* TaHfN2 [Imm2], on the lattice of TaNbN2: PBE mean density of states in a window of roughly ±0.2 eV centred on EF 0.534 states/eV per atom, mean carrier speed at the Fermi energy 3.233 10⁵ m/s
* L12 Ni₃Ge [Pm3̄m]: vdW-DF2 (remark: doubtful) mean density of states in a window of roughly ±0.2 eV centred on EF 0.533 states/eV per atom
* niobium ditelluride, ultrathin sheet: PBEsol mean density of states in a window of roughly ±0.2 eV centred on EF 0.746 states/eV per atom
* hexagonal Fe1 Ni1 [P6̄m2], +1.5% shear, axes [11̄00] and [0001]: PBEsol mean density of states in a window of roughly ±0.2 eV centred on EF 0.923 states/eV per atom, mean carrier speed at the Fermi energy 3.201 10⁵ m/s, spin polarization near EF -40.86 %, largest on-site spin moment 2.366 μ_B, strain energy 0.585 meV/atom, shear stress 1.165 GPa; vs expt.: unstrained Fe0.5Ni0.5 (alloy, Fm-3m): ordered moment 2.54 μB (single crystal, for Fe, 300 K, disordered, neutron scattering)